[DFT-HSE06] HfO2/SiO2 gate stack on Si(110), O atom (bonded to 1 Si at 1.62 Å and 1 Hf at 1.95 Å with an angle of 143°; 2.0 Å into the amorphous SiO2 from the SiO2/HfO2 interface nearest the channel's upper face) in a stack (remark: one small model of the interface): intrinsic-atomic-orbital (IAO) charge of O (ground state) = -0.84 e
[DFT-HSE06] nitrided SiO2/Si(001), O atom (bonded to 2 Si at 1.55 to 1.70 Å with an angle of 166°; 1.6 Å from the defect's centre; 5.4 Å into the amorphous SiO2 from the interface) at a Si dangling bond (backed by three O) (charge +1; 5.6 Å into the amorphous SiO2 from the interface) in a stack (remark: one small model of the interface): intrinsic-atomic-orbital (IAO) charge of O (ground state) = -0.86 e